Simulation summary

According to RPBE + a Boltzmann size-effect model, Ni2In3 (P-3m1) (averaged over orientations, single crystal with fully diffuse surfaces) (remark: not checked against measurements; its bulk resistivity comes from a calculation that missed its lab check) has a square-wire resistivity at 295 K (5 nm wide) of 41.6 μΩ cm, a square-wire resistivity at 295 K (10 nm wide) of 25.6 μΩ cm, a square-wire resistivity at 295 K (20 nm wide) of 17.5 μΩ cm and a square-wire resistivity at 295 K (50 nm wide) of 12.6 μΩ cm.

According to r2SCAN meta-GGA, a Ga atom (bonded to 4 O; 2.55 Å from the defect) at interstitial H (charge +1; as a hydroxyl; nearest metals Ga at 2.4 Å, Ga at 2.5 Å, In at 2.7 Å, Ga at 2.8 Å and Ga at 3.0 Å) in a-InGaO (In:Ga = 1:5) (remark: not checked against measurements; a learned potential made the glass; without the cell's charged background, about 0.2 eV higher per unit of positive charge; with the core hole its sign may differ) has an initial-state Ga 1s binding-energy shift (relative to its element's mean in the defect-free film) of -0.05 eV and an initial-state Ga 1s binding-energy shift (relative to the same atom without the defect) of 0.14 eV.

According to r²SCAN ΔSCF on r²SCAN+rVV10 geometries, a C atom (in C6H10; bonded to 2 H and 2 C; one of 2 alike) of reacted 3-hexyne (inserted into a surface Si-Si bond) on (2×1)-reconstructed Si(100) surface with each dimer atom capped by one H (0.85 nm⁻² coverage) (remark: other products may be lower) has a core-level C 1s binding energy (from the vacuum level of the adsorbate-free surface, calibrated to one measured line) of 289.50 eV.

According to DD-PBE0 on HSE06 geometries, a defect pair of a vacant oxygen site and a vacant oxygen site (VO–VO) in α-Al2O3 (charge +1, spin 1/2, about Ci symmetry, nucleus: Al with 5 O at 1.84 to 1.95 Å, with the most spin, mean of 2 alike) (remark: the isotropic part lacks core polarization) has an isotropic ²⁷Al hyperfine coupling a of 138 MHz and an axial ²⁷Al hyperfine coupling b (A∥ = a + 2b) of 11.4 MHz.